Calculations on LaLuSc<sub>2</sub>Al<sub>4</sub>O<sub>12</sub> (C2/m) with DFT-PBE yield a mean distance from La to its 6 nearest neighbours of 2.375 Å and a mean distance from Lu to its 6 nearest neighbours of 2.200 Å.
Calculations on La<sub>3</sub>YGe<sub>2</sub>I<sub>4</sub> (Pm) with PBE+D3(BJ) yield a mean distance from La to its 6 nearest neighbours of 3.156 Å and a mean distance from Y to its 6 nearest neighbours of 3.055 Å.